[DFT (PBEsol)] rhombohedral Bi1 Sn3 Te4 (No. 166): N(E) within ~0.4 eV of EF = 0.464 states/eV per atom